Simulation summary

According to N12, La1 O1 Se2 Te1 (space group No. 129) has a ΔH_f of -1.57 eV per atom.